orthorhombic Os<sub>2</sub>Si<sub>3</sub> in No. 60 was studied in hybrid DFT (HSE06), where its calculated smallest direct gap equals 1.43 eV and its calculated E<sub>gap</sub> with SO coupling equals 1.34 eV. In experiments on it, the band gap is 2.3 eV (orthorhombic) and the band gap is 2.3 eV (Ru2Si3 type, orthorhombic, 300 K, direct).

Within r2SCAN+rVV10, tetragonal Cu<sub>3</sub>TaSe<sub>4</sub> in No. 121 is found to have a calculated smallest direct gap of 0.76 eV.

Within r2SCANh, orthorhombic LiNb<sub>2</sub>O<sub>5</sub> in No. 63 is found to have a calculated smallest direct gap of 0.72 eV, a calculated E<sub>gap</sub> with SO coupling of 0.66 eV, a ρ<sub>calc</sub> of 4.54 g/cm³ and an energy relative to competing phases of 53 meV per atom.

Within hybrid DFT (HSE06), orthorhombic CaYO(BO<sub>3</sub>) in No. 62 is found to have a calculated smallest direct gap of 6.06 eV and a calculated E<sub>gap</sub> with SO coupling of 6.06 eV.

Within hybrid DFT (HSE06), monoclinic ZnIn<sub>2</sub>SeS<sub>3</sub> in No. 10 is found to have a calculated smallest direct gap of 2.42 eV.

orthorhombic TlIn<sub>2</sub>GaTe<sub>4</sub> in No. 23 was studied in hybrid DFT (HSE06), where its calculated smallest direct gap equals 0.55 eV.

Within hybrid DFT (HSE06), Sc3SbTe3 in I4132 is found to have a calculated smallest direct gap of 0.05 eV.

Within hybrid DFT (HSE06), tetragonal CuCd<sub>2</sub>BO<sub>4</sub> in No. 121 is found to have a calculated smallest direct gap of 1.36 eV, a ρ<sub>calc</sub> of 6.39 g/cm³ and an energy relative to competing phases of 154 meV per atom.